First-principles data

a wurtzite AlN (10-10) slab model (space group P63mc, 6 cation layers, no substrate) (2 adsorbed HF per face in a 2×1 cell (31 Å²)) was studied in r²SCAN+rVV10 (remark: not checked against measurements), where its change from the bulk in the spacing between cation layers 1 and 2 (counted from the surface, mean of both faces) equals 0.2 %, its change from the bulk in the spacing between cation layers 2 and 3 (counted from the surface, mean of both faces) equals 0.0 % and its change from the bulk in the spacing between cation layers 3 and 4 (counted from the surface, mean of both faces) equals 0.0 %.

Within r²SCAN+rVV10, a slab model of the orthorhombic Pca21 Hf₀.₅Zr₀.₅O₂ (110) surface (free-standing, 10 cation layers) (polarization along the c axis, alternating Hf/Zr layers, bare surfaces) (remark: this method missed its lab check) is found to have a change from the bulk in the spacing between cation layers 1 and 2 (counted from the surface, mean of both faces) of -17.4 %, a change from the bulk in the spacing between cation layers 2 and 3 (counted from the surface, mean of both faces) of 7.7 %, a change from the bulk in the spacing between cation layers 3 and 4 (counted from the surface, mean of both faces) of -5.0 %, a change from the bulk in the spacing between cation layers 4 and 5 (counted from the surface, mean of both faces) of 2.0 % and a change from the bulk in the spacing between cation layers 5 and 6 (counted from the surface, mean of both faces) of -2.2 %.

Within r²SCAN+rVV10, an M-phase (P21/c) ZrO₂ (-101) film with 6 layers of metal ions and vacuum on both sides (clean surface) (remark: this method missed its lab check) is found to have a change from the bulk in the spacing between cation layers 1 and 2 (counted from the surface, mean of both faces) of -12.6 %, a change from the bulk in the spacing between cation layers 2 and 3 (counted from the surface, mean of both faces) of -8.0 % and a change from the bulk in the spacing between cation layers 3 and 4 (counted from the surface, mean of both faces) of 3.1 %.

a free-standing (001) film of 6 cation layers cut from brookite (Pbca) TiO2 (indexed on a 9.2 × 5.4 × 5.1 Å cell, with 7 H2O taken up on each face per 50 Å² cell) was studied in r²SCAN+rVV10 (remark: not checked against measurements), where its change from the bulk in the spacing between cation layers 1 and 2 (counted from the surface, mean of both faces) equals -0.3 %, its change from the bulk in the spacing between cation layers 2 and 3 (counted from the surface, mean of both faces) equals 0.1 % and its change from the bulk in the spacing between cation layers 3 and 4 (counted from the surface, mean of both faces) equals -0.2 %.

a slab model of the orthorhombic Pca21 HfO₂ (100) surface (free-standing, 6 cation layers) (polar axis [001], HF-covered surfaces (1 HF/25 Å² each)) was studied in r²SCAN+rVV10 (remark: not checked against measurements), where its change from the bulk in the spacing between cation layers 1 and 2 (counted from the surface, mean of both faces) equals 0.3 %, its change from the bulk in the spacing between cation layers 2 and 3 (counted from the surface, mean of both faces) equals 0.3 % and its change from the bulk in the spacing between cation layers 3 and 4 (counted from the surface, mean of both faces) equals 0.2 %.

Within r²SCAN+rVV10, a free-standing α-Ga₂O₃(11-20) slab (corundum, R-3c) with 2 cation layers (indices in the a, b, c = 5.0, 5.0, 13.4 Å setting, adsorbate-free) (remark: this method missed its lab check; it may have no barrier to the lower form; only metastable) is found to have a change from the bulk in the spacing between cation layers 1 and 2 (counted from the surface, mean of both faces) of -2.5 %.

Within r²SCAN+rVV10, a substrate-free cubic CeO₂ film (Fm-3m fluorite phase, (110) orientation, 8 cation layers) (6 H₂O adsorbed on each surface per 42 Å² cell) (remark: not checked against measurements) is found to have a change from the bulk in the spacing between cation layers 1 and 2 (counted from the surface, mean of both faces) of 2.8 %, a change from the bulk in the spacing between cation layers 2 and 3 (counted from the surface, mean of both faces) of -1.5 %, a change from the bulk in the spacing between cation layers 3 and 4 (counted from the surface, mean of both faces) of 0.8 % and a change from the bulk in the spacing between cation layers 4 and 5 (counted from the surface, mean of both faces) of -0.5 %.

Within r²SCAN+rVV10, a cubic MgO (110) slab model (rock salt, Fm-3m, 10 cation layers, no substrate) (εxx = εyy = -2%, clean slab) (remark: this method missed its lab check) is found to have a change from the bulk in the spacing between cation layers 1 and 2 (counted from the surface, mean of both faces) of -11.9 %, a change from the bulk in the spacing between cation layers 2 and 3 (counted from the surface, mean of both faces) of 5.5 %, a change from the bulk in the spacing between cation layers 3 and 4 (counted from the surface, mean of both faces) of -1.9 %, a change from the bulk in the spacing between cation layers 4 and 5 (counted from the surface, mean of both faces) of 0.9 % and a change from the bulk in the spacing between cation layers 5 and 6 (counted from the surface, mean of both faces) of -0.5 %.